## Zr3HfO8 [Pmm2, #25]
rev-vdW-DF2 results
calculated direct gap E_g,dir: 4.225 eV

## CuAg3Mo2Te8 [F222, #22], +1% biaxial strain in the (010) plane
HSE06 results
calculated direct gap E_g,dir: 0.683 eV